First-principles data

samarium thallium telluride (SmTlTe2) in No. 166; PBEsol; E_f -0.94 eV atom⁻¹
sodium lithium iridium hydride (NaLi2IrH6) in No. 164; SG4; Voigt–Reuss–Hill shear modulus 14.69 GPa; VRH Young's modulus 36.87 GPa; elastic stiffness c11 61.36 GPa; elastic stiffness c12 10.85 GPa; elastic stiffness c13 0.82 GPa
ZrTl6 in Fm-3m; HSE06 (remark: without LO-TO splitting); top zone-centre optical mode 126 cm⁻¹
hafnium gold boride (HfAuB4) in No. 191; WC; calculated E_gap 0.00 eV